Calculated properties

Crystal & Symmetry & System & Functional & Surface energy γ [J/m2] \\
\hline
NiPdGe$_2$ (100) & Pmn2$_1$, #31 & film thickness 5.2 Å & MACE-MPA-0 (machine-learned potential) & 1.15 \\